Simulation summary

Q: What does LAK on r2SCAN geometries give for an In atom (bonded to 5 O at 2.07 to 2.23 Å) (the higher in coupling of 2 such) in amorphous In-Ga mixed oxide with a molar In-to-Ga ratio of 1:1 (quenched sample no. 3, free of defects) (remark: such values missed their lab check, which had only other elements; a learned potential made the glass)?
A: The C_Q(¹¹⁵In) is 326 MHz.

Q: What does r2SCAN meta-GGA give for an In atom (bonded to 5 O; 3.73 Å from the defect) at an O vacancy holding one H (charge -1; as H on metal; the missing O was bonded to 2 In, 1 Ga and 1 Zn; nearest metals Zn at 2.1 Å, Ga at 2.2 Å, In at 2.6 Å, Ga at 3.2 Å and In at 3.2 Å) in amorphous InGaZnO4 of low density (4.75 g/cm³) (remark: such values missed their lab check, which had only other elements; a learned potential made the glass; it may ionize in a larger cell; metals trap two of the electrons, and in HSE06 such forms are almost never as stable as charge +1; includes a lasting rearrangement of the glass)?
A: The C_Q(¹¹⁵In) is 183 MHz and the quadrupolar asymmetry is 0.78.

Task: estimate the HSE06 on r2SCAN geometries result for an In atom (bonded to 6 O; to 5 O without the defect; 2.59 Å from the defect) at interstitial H (charge -1; as a hydroxyl; nearest metals Ga at 2.5 Å, In at 2.6 Å, In at 2.9 Å, Ga at 3.0 Å and In at 3.1 Å) in amorphous In-Ga mixed oxide with a molar In-to-Ga ratio of 3:1 (remark: such values missed their lab check, which had only other elements; a learned potential made the glass; metals trap two of the electrons, and in HSE06 such forms are almost never as stable as charge +1; the sign means little, as η is near 1).
Answer: C_Q(¹¹⁵In) 119 MHz

Q: What does HSE06 on r2SCAN geometries give for an In atom (bonded to 6 O; 3.90 Å from the defect) at interstitial H (charge -1; as H on metal; nearest metals In at 1.9 Å, Ga at 2.0 Å, Ga at 2.1 Å, Ga at 2.8 Å and Zn at 3.4 Å) in amorphous In-Ga-Zn-O (In:Ga:Zn = 4:2:3) (remark: such values missed their lab check, which had only other elements; a learned potential made the glass; usually not the lowest form at this charge)?
A: The C_Q(¹¹⁵In) is 145 MHz.

Q: What does HSE06 on r2SCAN geometries give for an In atom (bonded to 6 O at 2.13 to 2.34 Å) in amorphous In-Ga-Zn-O (In:Ga:Zn = 5:1:3) (quenched sample no. 1, free of defects) (remark: such values missed their lab check, which had only other elements; a learned potential made the glass)?
A: The C_Q(¹¹⁵In) is -173 MHz.

Task: estimate the r2SCAN with semicore states result for an In atom (bonded to 5 O at 2.06 to 2.31 Å) in amorphous In-Ga-Zn-O (In:Ga:Zn = 3:1:2) (quenched sample no. 5, free of defects) (remark: such values missed their lab check, which had only other elements; a learned potential made the glass; the sign means little, as η is near 1).
Answer: C_Q(¹¹⁵In) 142 MHz

Task: estimate the LAK on r2SCAN geometries result for an In atom (bonded to 4 O; to 5 O without the defect; 2.31 Å from the defect) at an O vacancy holding one H (charge +1; as H on metal; the missing O was bonded to 3 In; nearest metals In at 1.8 Å, In at 2.2 Å, In at 2.3 Å, In at 3.2 Å and In at 3.6 Å) in amorphous In-Ga-Zn-O (In:Ga:Zn = 10:1:1) (remark: such values missed their lab check, which had only other elements; a learned potential made the glass).
Answer: C_Q(¹¹⁵In) -289 MHz

Q: What does HSE06 on r2SCAN geometries give for an In atom (bonded to 5 O at 2.06 to 2.47 Å) in amorphous In2O3 (defect-free, quenched sample 3) (remark: such values missed their lab check, which had only other elements; a learned potential made the glass; the sign means little, as η is near 1)?
A: The C_Q(¹¹⁵In) is -239 MHz.

Task: estimate the LAK on r2SCAN geometries result for an In atom (bonded to 6 O at 2.13 to 2.36 Å) in amorphous In-Ga-Zn-O (In:Ga:Zn = 5:1:6) (quenched sample no. 4, free of defects) (remark: such values missed their lab check, which had only other elements; a learned potential made the glass).
Answer: C_Q(¹¹⁵In) 214 MHz

Q: What does r2SCAN meta-GGA give for an In atom (bonded to 5 O; 3.20 Å from the defect) at interstitial H (charge -1; as H on metal; nearest metals Zn at 1.6 Å, Ga at 1.8 Å, In at 3.0 Å, In at 3.2 Å and Zn at 3.3 Å) in amorphous In-Ga-Zn-O (In:Ga:Zn = 2:1:1) (remark: such values missed their lab check, which had only other elements; a learned potential made the glass; usually not the lowest form at this charge)?
A: The C_Q(¹¹⁵In) is 157 MHz and the quadrupolar asymmetry is 0.47.

Q: What does HSE06 on r2SCAN geometries give for an In atom (bonded to 6 O; 3.33 Å from the defect) at an O vacancy holding one H (charge +1; as H on metal; the missing O was bonded to 1 In and 2 Ga; nearest metals Ga at 1.8 Å, In at 2.3 Å, Ga at 2.7 Å, In at 3.6 Å and In at 3.6 Å) in amorphous In-Ga-Zn-O (In:Ga:Zn = 4:1:1) (remark: such values missed their lab check, which had only other elements; a learned potential made the glass; the sign means little, as η is near 1)?
A: The C_Q(¹¹⁵In) is -130 MHz.